Relaxed structures from a DFT study of Os on Ge's site in GeO2 (P42/mnm)

They can include metastable forms and reference structures, such as a clean host or a free molecule. Learned potentials proposed many of the starting structures, and made any amorphous part.

A periodic cell (Ge47O96Os, charge +2), relaxed in HSE06:
144
Lattice="0 8.8155 8.5845 8.8155 0 -8.5845 0 8.8155 -8.5845" pbc="T T T"
O 7.499 7.468 -14.313
Ge 8.774 8.858 -14.255
O 7.971 5.266 -12.876
Ge 6.615 6.613 -12.874
O 5.273 7.97 -12.883
Ge 6.611 11.02 -12.87
O 7.952 9.679 -12.848
Ge 4.415 8.823 -11.455
Ge 8.809 13.217 -11.455
Ge 8.809 4.401 -11.436
O 7.468 7.465 -11.442
O 5.758 10.166 -11.442
O 7.465 11.873 -11.442
O 7.95 5.254 -10.008
Ge 6.608 6.611 -10.017
O 5.252 7.958 -10.015
O 3.55 9.66 -10.015
O 7.96 9.672 -10.004
Ge 6.612 11.02 -10.023
O 5.263 12.368 -10.004
O 7.971 14.081 -10.015
O 7.459 3.052 -8.58
Ge 8.813 4.406 -8.581
O 5.724 5.756 -8.578
O 3.049 7.457 -8.633
O 7.448 7.461 -8.582
Ge 8.813 8.818 -8.577
Ge 4.446 8.855 -8.59
O 1.348 10.132 -8.578
O 5.764 10.172 -8.582
O 3.053 11.857 -8.582
O 7.459 11.867 -8.582
Ge 4.41 13.222 -8.577
Ge 8.777 13.185 -8.59
O 5.775 14.578 -8.582
O 7.499 16.283 -8.578
O 7.986 0.83 -7.153
Ge 6.612 2.204 -7.153
O 5.237 3.578 -7.153
O 3.504 5.312 -7.153
O 7.949 5.253 -7.153
Os 2.204 6.612 -7.153
Ge 6.613 6.606 -7.153
O 0.904 7.912 -7.153
O 5.234 7.948 -7.153
O 3.54 9.643 -7.153
O 7.957 9.674 -7.153
Ge 2.198 11.022 -7.153
Ge 6.612 11.02 -7.153
O 5.266 12.366 -7.153
O 7.989 14.091 -7.153
Ge 6.61 15.434 -7.153
O 5.764 1.357 -5.726
O 3.06 3.092 -5.729
O 7.459 3.052 -5.726
Ge 4.449 4.367 -5.67
Ge 8.813 4.406 -5.725
O 1.358 5.767 -5.674
O 5.724 5.756 -5.729
O 3.049 7.457 -5.674
O 7.448 7.461 -5.725
Ge 8.813 8.818 -5.73
Ge 4.446 8.855 -5.716
O 1.348 10.132 -5.729
O 5.764 10.172 -5.724
O 3.053 11.857 -5.725
O 7.459 11.867 -5.724
Ge 4.41 13.222 -5.73
Ge 8.777 13.185 -5.716
O 5.775 14.578 -5.725
O 3.561 0.866 -4.299
Ge 2.205 2.208 -4.289
O 5.271 3.545 -4.264
O 0.857 3.564 -4.291
O 3.555 5.261 -4.284
O 7.95 5.254 -4.299
Ge 6.608 6.611 -4.289
O 0.852 7.963 -4.284
O 5.252 7.958 -4.291
O 3.55 9.66 -4.291
O 7.96 9.672 -4.302
Ge 2.203 11.016 -4.289
Ge 6.612 11.02 -4.284
O 0.846 12.358 -4.299
O 5.263 12.368 -4.302
O 3.555 14.077 -4.309
Ge 2.204 6.612 -4.199
O 3.057 3.06 -2.858
O 5.755 5.759 -2.858
O 7.468 7.465 -2.864
Ge 4.415 8.823 -2.852
O 1.351 10.164 -2.858
O 5.758 10.166 -2.865
O 3.057 11.876 -2.864
O 7.465 11.873 -2.864
Ge 4.405 13.227 -2.887
O 1.347 14.57 -2.899
O 5.755 14.574 -2.864
O 3.061 16.285 -2.899
Ge 4.405 4.411 -2.835
O 1.347 5.755 -2.823
O 3.061 7.469 -2.823
Ge 0.003 8.813 -2.835
O 7.952 9.679 -1.458
O 5.271 12.361 -1.459
Ge 2.204 15.428 -1.523
Ge 2.203 2.201 -1.433
O 0.846 3.543 -1.423
O 3.555 5.261 -1.413
Ge 2.204 6.612 -1.393
Ge 6.615 6.613 -1.433
O 0.853 7.963 -1.413
O 5.273 7.97 -1.423
O 3.561 9.681 -1.423
Ge 2.205 11.024 -1.433
Ge 6.612 11.02 -1.436
O 0.857 12.379 -1.431
O 3.555 14.076 -1.438
O 0.852 16.779 -1.438
Ge 8.774 8.857 -0.052
Ge 4.449 13.182 -0.052
O 1.347 5.755 0.014
O 3.061 7.469 0.014
Ge 4.41 8.818 0.003
O 1.355 10.183 0.003
O 5.764 10.173 0.004
O 3.06 11.907 0.007
O 1.359 14.582 -0.048
O 0.844 3.541 1.431
O 3.559 5.257 1.431
Ge 2.204 6.612 1.431
O 0.849 7.967 1.431
O 5.274 7.972 1.431
O 3.563 9.683 1.431
Ge 2.21 11.018 1.431
O 0.868 12.397 1.431
O 1.347 5.755 2.849
O 3.061 7.469 2.849
Ge 4.41 8.818 2.859
O 1.355 10.183 2.86
Ge 2.204 6.612 4.256
O 0.853 7.963 4.276
Ge 0.003 8.813 5.697
O 1.351 10.164 5.72

A periodic cell (Ge47O96Os, charge +1, net moment 3 μB), relaxed in HSE06:
144
Lattice="0 8.8155 8.5845 8.8155 0 -8.5845 0 8.8155 -8.5845" pbc="T T T"
O 7.467 7.464 -14.306
Ge 6.611 6.611 -12.877
O 5.262 7.966 -12.879
O 7.959 9.671 -12.873
Ge 4.44 8.849 -11.453
Ge 8.782 13.191 -11.453
Ge 8.812 4.405 -11.444
O 7.456 7.467 -11.443
Ge 8.813 8.818 -11.442
O 5.763 10.172 -11.446
O 7.458 11.867 -11.446
O 7.956 5.257 -10.015
Ge 6.613 6.607 -10.015
O 5.244 7.956 -10.015
O 3.547 9.653 -10.015
O 7.957 9.674 -10.015
Ge 6.611 11.02 -10.015
O 5.265 12.365 -10.015
O 7.978 14.084 -10.015
Ge 8.79 0.025 -8.563
O 7.462 3.056 -8.583
Ge 4.432 4.384 -8.563
Ge 8.812 4.405 -8.586
O 5.749 5.757 -8.584
O 7.456 7.467 -8.586
Ge 4.44 8.849 -8.576
Ge 8.813 8.817 -8.588
O 1.348 10.157 -8.584
O 5.763 10.172 -8.584
O 3.058 11.865 -8.586
O 7.458 11.867 -8.584
Ge 8.782 13.191 -8.576
O 5.765 14.573 -8.586
O 7.473 16.283 -8.584
O 3.066 7.475 -8.528
Ge 6.611 2.204 -7.154
O 7.957 5.259 -7.157
Ge 6.611 6.611 -7.152
O 5.262 7.966 -7.15
O 3.557 9.671 -7.15
O 7.959 9.671 -7.157
Ge 2.202 11.02 -7.152
O 5.262 12.368 -7.157
O 7.96 14.073 -7.15
Ge 6.61 15.428 -7.152
O 7.958 0.857 -7.14
O 5.263 3.552 -7.14
O 3.551 5.264 -7.149
Ge 2.203 6.612 -7.081
O 0.855 7.96 -7.149
Ge 6.611 11.02 -7.143
O 5.758 1.352 -5.724
O 3.055 3.061 -5.722
O 7.464 3.057 -5.724
Ge 4.404 4.411 -5.711
Ge 8.809 4.403 -5.729
O 1.346 5.755 -5.694
O 5.754 5.76 -5.722
O 3.06 7.469 -5.694
O 7.467 7.464 -5.723
Ge 0.002 8.813 -5.711
Ge 4.413 8.821 -5.716
O 1.351 10.163 -5.722
O 5.758 10.167 -5.721
O 3.055 11.876 -5.724
O 7.464 11.872 -5.721
Ge 4.404 13.226 -5.734
Ge 8.809 13.218 -5.716
O 5.754 14.576 -5.724
O 3.557 0.856 -4.295
Ge 2.202 2.205 -4.293
Ge 6.611 2.204 -4.302
O 5.262 3.553 -4.288
O 3.554 5.261 -4.282
O 7.96 5.258 -4.295
Ge 2.203 6.612 -4.264
Ge 6.61 6.613 -4.293
O 0.852 7.963 -4.282
O 5.265 7.965 -4.288
O 3.556 9.674 -4.288
O 7.958 9.672 -4.305
Ge 2.204 11.019 -4.293
Ge 6.611 11.02 -4.292
O 0.849 12.368 -4.295
O 5.263 12.367 -4.305
O 3.551 14.079 -4.296
O 7.957 14.075 -4.288
O 3.058 3.05 -2.859
Ge 4.409 4.407 -2.857
O 1.348 5.756 -2.852
O 5.765 5.758 -2.859
O 3.059 7.468 -2.852
O 7.473 7.467 -2.861
Ge 4.41 8.819 -2.859
Ge 8.79 8.841 -2.882
O 1.349 10.174 -2.859
O 5.759 10.168 -2.863
O 3.059 11.882 -2.861
O 7.462 11.871 -2.863
Ge 4.432 13.199 -2.882
O 1.341 14.565 -2.917
O 5.749 14.572 -2.861
O 3.066 16.29 -2.917
Ge 2.198 2.206 -1.43
O 0.848 3.549 -1.43
O 3.557 5.258 -1.43
Ge 2.203 6.612 -1.43
Ge 6.609 6.617 -1.43
O 0.85 7.966 -1.43
O 5.266 7.967 -1.43
O 3.558 9.675 -1.43
O 7.958 9.673 -1.43
Ge 2.208 11.018 -1.43
Ge 6.611 11.02 -1.43
O 0.859 12.387 -1.43
O 5.264 12.367 -1.43
O 3.575 14.056 -1.43
Os 2.203 15.428 -1.43
O 0.831 16.799 -1.43
Ge 4.409 4.407 -0.003
O 1.348 5.756 -0.009
O 3.059 7.468 -0.009
Ge 4.41 8.819 -0.001
O 1.349 10.174 -0.002
O 5.759 10.168 0.002
O 3.059 11.882 0.001
O 1.34 14.565 0.057
O 0.85 3.551 1.428
O 3.554 5.261 1.421
Ge 2.203 6.612 1.403
O 0.853 7.963 1.421
O 5.265 7.965 1.428
O 3.556 9.674 1.428
Ge 2.204 11.019 1.432
O 0.849 12.368 1.434
O 1.346 5.755 2.833
O 3.06 7.469 2.833
Ge 0.002 8.813 2.85
Ge 4.413 8.821 2.855
O 1.351 10.163 2.861
Ge 2.203 6.612 4.22
O 0.855 7.96 4.289
O 0.85 12.366 4.296
O 1.348 10.157 5.723

A periodic cell (Ge47O96Os, net moment 2 μB), relaxed in HSE06:
144
Lattice="0 8.8155 8.5845 8.8155 0 -8.5845 0 8.8155 -8.5845" pbc="T T T"
O 7.455 7.455 -14.294
O 7.962 5.264 -12.875
Ge 6.611 6.612 -12.869
O 5.263 7.963 -12.875
O 7.959 9.672 -12.841
Ge 8.813 4.407 -11.447
O 7.463 7.463 -11.435
Ge 4.406 8.813 -11.447
O 5.753 10.168 -11.44
O 7.462 11.877 -11.44
O 7.96 5.256 -10.012
Ge 6.61 6.61 -10.012
O 5.255 7.961 -10.012
O 3.551 9.671 -10.017
O 7.96 9.671 -10.005
Ge 6.608 11.023 -10.012
O 5.26 12.371 -10.015
O 7.96 14.08 -10.017
O 7.476 3.039 -8.584
Ge 4.407 4.408 -8.584
O 5.756 5.757 -8.584
O 3.039 7.476 -8.584
O 7.463 7.463 -8.584
Ge 4.402 8.815 -8.584
O 5.753 10.168 -8.584
O 7.462 11.877 -8.584
O 5.261 3.554 -7.155
O 3.553 5.262 -7.155
O 7.96 5.256 -7.156
Ge 6.61 6.61 -7.156
O 5.255 7.961 -7.156
O 3.551 9.671 -7.151
O 7.96 9.671 -7.163
Ge 6.608 11.023 -7.156
O 5.26 12.371 -7.153
O 7.96 14.08 -7.151
O 7.945 0.87 -7.053
Ge 6.61 2.206 -7.142
Ge 2.205 6.61 -7.142
O 0.869 7.946 -7.053
Ge 2.222 11.038 -7.138
Ge 6.593 15.409 -7.138
O 5.745 1.36 -5.71
O 3.058 3.059 -5.726
O 7.456 3.07 -5.71
Ge 4.407 4.408 -5.722
Ge 8.813 4.406 -5.721
O 1.359 5.746 -5.71
O 5.756 5.757 -5.726
O 3.07 7.456 -5.71
O 7.463 7.463 -5.733
Ge 0 8.816 -5.665
Ge 4.406 8.813 -5.721
O 1.36 10.176 -5.71
O 5.753 10.169 -5.728
O 3.064 11.881 -5.714
O 7.462 11.877 -5.728
Ge 4.407 13.223 -5.721
O 5.75 14.566 -5.714
Ge 6.607 2.209 -4.284
O 5.259 3.556 -4.291
O 3.555 5.26 -4.291
O 7.962 5.263 -4.293
Ge 2.208 6.607 -4.284
Ge 6.611 6.612 -4.299
O 0.856 7.96 -4.257
O 5.263 7.963 -4.293
O 3.552 9.668 -4.29
O 7.959 9.672 -4.327
Ge 2.204 11.02 -4.284
Ge 6.606 11.024 -4.3
O 0.852 12.368 -4.29
O 5.259 12.371 -4.293
O 3.555 14.076 -4.293
O 3.064 3.065 -2.869
Ge 4.407 4.408 -2.863
O 1.352 5.754 -2.855
O 5.75 5.751 -2.869
O 3.061 7.463 -2.855
O 7.455 7.455 -2.874
Ge 4.409 8.818 -2.863
O 1.352 10.168 -2.851
O 5.745 10.175 -2.874
O 3.058 11.875 -2.858
O 7.456 11.886 -2.874
Ge 0.002 13.225 -2.863
Ge 4.407 13.223 -2.861
O 1.359 14.561 -2.874
O 5.756 14.572 -2.858
O 3.07 16.272 -2.874
Ge 0 8.816 -2.838
O 7.945 9.685 -1.53
O 0.869 16.762 -1.53
Ge 2.222 2.223 -1.446
O 0.855 3.551 -1.433
O 3.555 5.261 -1.43
Ge 2.207 6.608 -1.428
Ge 6.593 6.594 -1.446
O 0.855 7.96 -1.421
O 5.264 7.96 -1.433
O 3.559 9.671 -1.428
Ge 2.205 11.021 -1.427
Ge 6.61 11.021 -1.441
O 0.855 12.376 -1.428
O 5.261 12.369 -1.429
O 3.553 14.077 -1.429
Ge 2.205 15.426 -1.441
Os 0 0 0
O 1.38 1.381 0
O 3.065 3.066 0
Ge -0.001 4.403 0
Ge 4.407 4.408 0
O 1.352 5.754 0
O 5.75 5.75 0
O 7.435 7.435 0
O 3.061 7.463 0
Ge 0 8.816 0
Ge 4.412 8.816 0
O 1.352 10.168 0
O 5.776 10.155 0
O 3.059 11.875 0
Ge 0 13.229 0
O 1.339 14.592 0
O 0.855 3.551 1.434
O 3.555 5.261 1.431
Ge 2.207 6.608 1.428
O 0.855 7.96 1.422
O 5.264 7.96 1.434
O 3.559 9.671 1.429
Ge 2.205 11.021 1.428
O 0.855 12.375 1.429
Ge 0 8.816 2.839
O 1.352 5.754 2.856
O 3.061 7.463 2.856
Ge 4.409 8.818 2.864
O 1.352 10.168 2.851
Ge 0.002 13.225 2.864
Ge 2.208 6.607 4.285
O 0.855 7.96 4.258
O 3.552 9.668 4.291
Ge 2.203 11.02 4.285
O 0.852 12.368 4.291
Ge 0 8.816 5.665
O 1.36 10.176 5.711

A periodic cell (Ge47O96Os, charge +2), relaxed in DD-r2SCAN (24.9% exact exchange):
144
Lattice="0 8.7384 8.5328 8.7384 0 -8.5328 0 8.7384 -8.5328" pbc="T T T"
O 7.435 7.405 -14.225
Ge 8.694 8.782 -14.167
O 7.898 5.222 -12.796
Ge 6.557 6.555 -12.795
O 5.229 7.897 -12.804
O 7.88 9.597 -12.768
Ge 6.553 10.924 -12.79
Ge 8.731 4.363 -11.365
O 7.405 7.402 -11.372
Ge 4.375 8.745 -11.384
O 5.704 10.075 -11.371
O 7.402 11.772 -11.371
Ge 8.731 13.101 -11.384
Ge 6.55 6.553 -9.955
O 5.209 7.886 -9.954
O 3.516 9.579 -9.954
Ge 6.553 10.923 -9.96
O 7.898 13.961 -9.954
O 7.877 5.211 -9.946
O 7.887 9.589 -9.942
O 5.219 12.257 -9.942
O 3.026 7.396 -8.585
O 7.396 3.028 -8.528
Ge 8.735 4.367 -8.528
O 5.671 5.703 -8.525
O 7.386 7.399 -8.528
Ge 8.736 8.741 -8.523
Ge 4.405 8.775 -8.538
O 1.333 10.042 -8.525
O 5.71 10.08 -8.529
O 3.029 11.756 -8.528
O 7.396 11.767 -8.529
Ge 4.371 13.106 -8.523
Ge 8.701 13.071 -8.538
O 5.721 14.448 -8.528
O 7.435 16.144 -8.524
O 7.91 0.828 -7.109
Ge 6.553 2.185 -7.109
O 5.196 3.542 -7.109
O 7.876 5.209 -7.109
O 3.476 5.263 -7.108
Ge 6.555 6.549 -7.109
Os 2.184 6.554 -7.109
O 0.893 7.846 -7.109
O 5.189 7.875 -7.109
O 3.504 9.559 -7.109
O 7.885 9.592 -7.109
Ge 2.179 10.925 -7.109
Ge 6.553 10.923 -7.109
O 5.222 12.255 -7.109
O 7.918 13.972 -7.109
Ge 6.551 15.298 -7.109
O 5.711 1.343 -5.689
O 7.396 3.028 -5.689
O 3.035 3.067 -5.693
Ge 8.735 4.367 -5.689
O 5.671 5.703 -5.693
O 7.386 7.399 -5.689
Ge 8.736 8.741 -5.694
Ge 4.405 8.775 -5.68
O 1.333 10.041 -5.693
O 5.71 10.08 -5.689
O 3.029 11.756 -5.689
O 7.396 11.766 -5.689
Ge 4.371 13.106 -5.694
Ge 8.701 13.071 -5.679
O 5.721 14.448 -5.689
Ge 4.412 4.326 -5.634
O 1.342 5.712 -5.632
O 3.026 7.396 -5.632
O 3.527 0.861 -4.272
Ge 2.185 2.188 -4.262
O 0.852 3.529 -4.264
O 3.521 5.217 -4.257
O 7.877 5.211 -4.272
Ge 6.55 6.553 -4.262
O 0.847 7.891 -4.257
O 5.209 7.886 -4.264
O 3.516 9.579 -4.264
O 7.887 9.589 -4.275
Ge 2.183 10.92 -4.262
Ge 6.553 10.923 -4.257
O 0.841 12.248 -4.272
O 5.219 12.257 -4.275
O 3.52 13.957 -4.281
O 5.227 3.512 -4.235
Ge 2.184 6.554 -4.17
Ge 4.365 13.111 -2.869
O 1.332 14.44 -2.881
O 3.036 16.145 -2.881
O 3.032 3.037 -2.839
Ge 4.365 4.373 -2.816
O 1.332 5.702 -2.804
O 5.702 5.706 -2.839
O 3.036 7.407 -2.803
O 7.405 7.402 -2.845
Ge 0.003 8.736 -2.816
Ge 4.375 8.746 -2.833
O 1.336 10.072 -2.839
O 5.704 10.075 -2.846
O 3.032 11.775 -2.845
O 7.402 11.772 -2.846
O 5.702 14.444 -2.845
Ge 2.184 15.293 -1.514
Ge 2.183 2.182 -1.422
O 0.841 3.509 -1.413
O 3.52 5.218 -1.403
Ge 2.184 6.554 -1.383
Ge 6.557 6.555 -1.422
O 0.848 7.89 -1.403
O 5.229 7.897 -1.413
O 3.527 9.599 -1.413
O 7.88 9.597 -1.449
Ge 2.185 10.927 -1.422
Ge 6.553 10.924 -1.427
O 0.852 12.268 -1.421
O 5.227 12.25 -1.449
O 3.521 13.956 -1.427
O 0.847 16.63 -1.427
Ge 8.694 8.782 -0.05
Ge 4.412 13.065 -0.05
O 1.342 14.45 -0.052
O 1.332 5.702 0.015
O 3.036 7.407 0.015
Ge 4.371 8.741 0.005
O 1.339 10.091 0.005
O 5.711 10.081 0.005
O 3.035 11.805 0.008
O 0.839 3.507 1.424
O 3.524 5.214 1.424
Ge 2.184 6.554 1.424
O 0.844 7.895 1.424
O 5.231 7.899 1.424
O 3.529 9.601 1.424
Ge 2.189 10.921 1.424
O 0.864 12.288 1.424
O 1.332 5.702 2.833
O 3.036 7.407 2.833
Ge 4.371 8.741 2.843
O 1.339 10.091 2.844
Ge 2.184 6.554 4.231
O 0.848 7.89 4.251
Ge 0.003 8.736 5.664
O 1.336 10.072 5.687

A periodic cell (Ge47O96Os, charge +1, net moment 3 μB), relaxed in DD-r2SCAN (24.9% exact exchange):
144
Lattice="0 8.7384 8.5328 8.7384 0 -8.5328 0 8.7384 -8.5328" pbc="T T T"
O 7.405 7.401 -14.219
Ge 6.554 6.553 -12.799
O 5.22 7.894 -12.802
O 7.888 9.589 -12.795
Ge 8.735 4.367 -11.375
O 7.394 7.404 -11.374
Ge 8.737 8.74 -11.372
Ge 4.401 8.77 -11.385
O 5.711 10.08 -11.376
O 7.397 11.766 -11.376
Ge 8.706 13.076 -11.385
O 7.884 5.214 -9.954
Ge 6.555 6.549 -9.954
O 5.199 7.882 -9.954
O 3.512 9.569 -9.954
O 7.885 9.592 -9.954
Ge 6.554 10.923 -9.954
O 5.222 12.255 -9.954
O 7.908 13.965 -9.954
Ge 8.712 0.027 -8.51
O 7.401 3.032 -8.53
Ge 4.396 4.343 -8.51
Ge 8.735 4.367 -8.534
O 5.697 5.703 -8.531
O 3.043 7.413 -8.471
O 7.394 7.404 -8.534
Ge 8.737 8.74 -8.536
Ge 4.401 8.77 -8.523
O 1.333 10.067 -8.531
O 5.711 10.08 -8.532
O 3.034 11.764 -8.534
O 7.397 11.766 -8.532
Ge 8.706 13.076 -8.523
O 5.713 14.442 -8.534
O 7.41 16.143 -8.531
O 7.886 0.852 -7.096
Ge 6.554 2.185 -7.109
O 5.221 3.517 -7.096
O 3.519 5.22 -7.106
O 7.886 5.216 -7.113
Ge 6.554 6.553 -7.109
O 0.85 7.888 -7.106
O 5.22 7.894 -7.107
O 3.524 9.589 -7.107
O 7.888 9.589 -7.114
Ge 2.184 10.924 -7.109
Ge 6.554 10.923 -7.1
O 5.219 12.257 -7.114
O 7.887 13.953 -7.107
Ge 6.553 15.293 -7.109
Ge 2.184 6.554 -7.036
O 5.706 1.337 -5.689
O 3.031 3.037 -5.687
O 7.402 3.033 -5.689
Ge 4.366 4.372 -5.676
Ge 8.733 4.364 -5.695
O 1.333 5.702 -5.658
O 5.702 5.707 -5.687
O 3.036 7.406 -5.658
O 7.405 7.401 -5.689
Ge 0.003 8.736 -5.676
Ge 4.374 8.744 -5.681
O 1.337 10.072 -5.687
O 5.706 10.075 -5.687
O 3.031 11.775 -5.689
O 7.402 11.771 -5.687
Ge 4.366 13.111 -5.7
Ge 8.733 13.102 -5.681
O 5.702 14.446 -5.689
O 3.524 0.851 -4.269
Ge 2.184 2.186 -4.267
Ge 6.554 2.185 -4.275
O 5.219 3.519 -4.262
O 3.521 5.218 -4.256
O 7.887 5.214 -4.269
Ge 6.553 6.555 -4.267
O 0.848 7.89 -4.256
O 5.222 7.892 -4.262
O 3.523 9.591 -4.262
O 7.886 9.591 -4.28
Ge 2.185 10.923 -4.267
Ge 6.554 10.923 -4.266
O 0.845 12.257 -4.269
O 5.221 12.256 -4.28
O 3.519 13.958 -4.27
O 7.886 13.954 -4.262
Ge 2.184 6.554 -4.237
Ge 8.712 8.765 -2.865
Ge 4.396 13.081 -2.865
O 1.326 14.434 -2.905
O 3.043 16.151 -2.905
O 3.034 3.026 -2.841
Ge 4.371 4.368 -2.84
O 1.333 5.703 -2.834
O 5.713 5.704 -2.841
O 3.035 7.405 -2.834
O 7.41 7.405 -2.844
Ge 4.372 8.742 -2.842
O 1.334 10.083 -2.841
O 5.707 10.076 -2.846
O 3.035 11.78 -2.844
O 7.401 11.77 -2.846
O 5.697 14.441 -2.844
Ge 2.18 2.187 -1.421
O 0.844 3.515 -1.421
O 3.523 5.215 -1.421
Ge 2.184 6.554 -1.421
Ge 6.552 6.559 -1.421
O 0.846 7.893 -1.421
O 5.223 7.894 -1.421
O 3.525 9.593 -1.421
O 7.884 9.593 -1.421
Ge 2.189 10.921 -1.421
Ge 6.554 10.923 -1.421
O 0.857 12.278 -1.421
O 5.223 12.254 -1.421
O 3.547 13.93 -1.421
Os 2.184 15.292 -1.421
O 0.822 16.655 -1.421
Ge 4.371 4.368 -0.003
O 1.333 5.703 -0.009
O 3.035 7.405 -0.009
Ge 4.372 8.742 -0.001
O 1.334 10.083 -0.002
O 5.707 10.076 0.003
O 3.035 11.78 0.002
O 1.326 14.434 0.062
O 0.846 3.517 1.419
O 3.521 5.218 1.413
Ge 2.184 6.554 1.395
O 0.848 7.89 1.413
O 5.222 7.892 1.419
O 3.523 9.591 1.419
Ge 2.185 10.923 1.424
O 0.845 12.257 1.426
O 1.333 5.702 2.816
O 3.036 7.406 2.816
Ge 0.003 8.736 2.833
Ge 4.375 8.744 2.838
O 1.338 10.072 2.844
Ge 2.184 6.554 4.193
O 0.85 7.888 4.263
O 0.846 12.255 4.271
O 1.333 10.067 5.688

A periodic cell (Ge47O96Os, net moment 2 μB), relaxed in DD-r2SCAN (24.9% exact exchange):
144
Lattice="0 8.7384 8.5328 8.7384 0 -8.5328 0 8.7384 -8.5328" pbc="T T T"
O 7.392 7.393 -14.208
O 7.891 5.22 -12.797
Ge 6.554 6.554 -12.791
O 5.22 7.891 -12.797
O 7.887 9.59 -12.764
Ge 8.736 4.368 -11.378
O 7.4 7.401 -11.366
Ge 4.368 8.736 -11.378
O 5.701 10.077 -11.371
O 7.4 11.776 -11.371
O 7.888 5.213 -9.952
Ge 6.552 6.552 -9.952
O 5.212 7.888 -9.952
O 3.518 9.589 -9.958
Ge 6.55 10.926 -9.952
O 5.217 12.26 -9.955
O 7.887 13.959 -9.958
O 7.887 9.589 -9.945
O 7.414 3.014 -8.532
Ge 4.369 4.369 -8.532
O 5.703 5.703 -8.532
O 3.014 7.414 -8.532
O 7.4 7.401 -8.532
Ge 4.364 8.739 -8.532
O 5.7 10.077 -8.532
O 7.4 11.776 -8.532
Ge 6.551 2.188 -7.099
O 5.218 3.521 -7.112
O 3.52 5.218 -7.112
O 7.888 5.213 -7.113
Ge 2.187 6.551 -7.099
Ge 6.552 6.552 -7.113
O 5.212 7.888 -7.113
O 3.518 9.589 -7.107
O 7.887 9.589 -7.12
Ge 2.204 10.943 -7.094
Ge 6.55 10.926 -7.113
O 5.217 12.26 -7.109
O 7.887 13.959 -7.107
Ge 6.534 15.273 -7.094
O 7.871 0.867 -7.004
O 0.867 7.872 -7.004
O 5.691 1.346 -5.675
O 3.034 3.035 -5.691
O 7.392 3.048 -5.675
Ge 4.369 4.369 -5.687
Ge 8.736 4.368 -5.686
O 1.346 5.691 -5.675
O 5.703 5.704 -5.691
O 3.047 7.393 -5.675
O 7.4 7.401 -5.699
Ge 4.368 8.736 -5.686
O 1.345 10.084 -5.675
O 5.701 10.077 -5.694
O 3.04 11.779 -5.679
O 7.4 11.776 -5.694
Ge 4.369 13.108 -5.686
O 5.697 14.436 -5.679
Ge 0 8.739 -5.63
Ge 6.549 2.189 -4.258
O 5.216 3.522 -4.265
O 3.522 5.217 -4.265
O 7.891 5.22 -4.268
Ge 2.189 6.55 -4.258
Ge 6.554 6.554 -4.274
O 5.22 7.891 -4.268
O 3.518 9.586 -4.265
O 7.887 9.59 -4.301
Ge 2.184 10.923 -4.258
Ge 6.549 10.928 -4.274
O 0.847 12.257 -4.265
O 5.216 12.261 -4.267
O 3.522 13.955 -4.267
O 0.851 7.887 -4.231
O 3.04 3.041 -2.853
O 5.697 5.698 -2.853
O 7.392 7.393 -2.857
O 5.691 10.085 -2.857
O 7.392 11.786 -2.857
O 1.346 14.43 -2.857
O 3.047 16.131 -2.857
Ge 4.369 4.369 -2.846
O 1.338 5.701 -2.839
O 3.037 7.4 -2.839
Ge 0 8.739 -2.821
Ge 4.37 8.741 -2.846
O 1.337 10.076 -2.833
O 3.034 11.773 -2.841
Ge 0.002 13.109 -2.846
Ge 4.369 13.108 -2.845
O 5.703 14.442 -2.841
O 7.871 9.606 -1.529
O 0.867 16.61 -1.529
Ge 2.204 2.205 -1.438
O 0.851 3.518 -1.425
O 3.521 5.217 -1.423
Ge 6.534 6.534 -1.438
Ge 2.188 6.551 -1.419
O 0.85 7.888 -1.412
O 5.22 7.888 -1.425
O 3.526 9.589 -1.419
Ge 2.186 10.925 -1.419
Ge 6.551 10.926 -1.433
O 0.85 12.265 -1.419
O 5.218 12.259 -1.42
O 3.52 13.957 -1.42
Ge 2.187 15.289 -1.433
Os 0 0 0
O 1.372 1.372 0
O 3.043 3.044 0
Ge 0 4.364 0
Ge 4.369 4.369 0
O 1.338 5.701 0
O 5.695 5.695 0
O 3.037 7.4 0
O 7.366 7.366 0
Ge 0 8.739 0
Ge 4.374 8.738 0
O 1.337 10.076 0
O 5.724 10.063 0
O 3.035 11.774 0
Ge -0.001 13.113 0
O 1.324 14.463 0
O 0.851 3.518 1.426
O 3.521 5.217 1.423
Ge 2.188 6.551 1.42
O 0.85 7.888 1.413
O 5.22 7.888 1.426
O 3.526 9.589 1.42
Ge 2.186 10.925 1.419
O 0.85 12.265 1.42
O 1.338 5.701 2.839
O 3.037 7.4 2.839
Ge 0 8.739 2.821
Ge 4.37 8.741 2.846
O 1.337 10.076 2.834
Ge 0.002 13.109 2.846
O 0.851 7.887 4.232
Ge 2.189 6.55 4.259
O 3.518 9.586 4.265
Ge 2.184 10.923 4.259
O 0.847 12.257 4.265
Ge 0 8.739 5.63
O 1.345 10.084 5.676
